Computed values

r²SCAN+rVV10 gives stannic fluoride (SnF4) [No. 139] a density of 5.11 g/cm³ and a cohesive energy of 4.08 eV/atom. Experimentally, it has a density of 4.78 g/cm³ (tetragonal, 298 K) and a cohesive energy of 3.69 eV per atom (heats of formation). r2SCAN gives Nb3Mo3Al2 [No. 155] a density of 7.94 g/cm³, an energy above competing phases of 30 meV/atom, a cohesive energy of 5.68 eV/atom and a states at Fermi level of 0.94 per eV per atom. r²SCAN+U gives Ga4V2O9 [No. 12] a density of 5.40 g/cm³ and an energy above competing phases of 5 meV/atom. r2SCAN gives BaMn3O6 [No. 12] a density of 5.26 g/cm³, an energy above competing phases of 56 meV/atom and a cohesive energy of 5.17 eV/atom. r²SCAN+rVV10 gives Bi8Te3 [No. 166] a density of 8.85 g/cm³, an energy above competing phases of 6 meV/atom, a cohesive energy of 2.66 eV/atom and a states at Fermi level of 0.06 per eV per atom. r²SCAN+rVV10 gives BaRh2Zn3 [Cmcm] a density of 7.83 g/cm³, an energy above competing phases of -8 meV/atom, a cohesive energy of 3.57 eV/atom and a states at Fermi level of 0.37 per eV per atom. HSE06 predicts that InV2O5 [Cmcm] has a density of 5.13 g/cm³ and an energy above competing phases of 64 meV/atom. r²SCAN+rVV10 predicts that PdPt2Sb2 [No. 166] has a density of 12.49 g/cm³, an energy above competing phases of 8 meV/atom, a cohesive energy of 4.87 eV/atom and a states at Fermi level of 0.35 per eV per atom.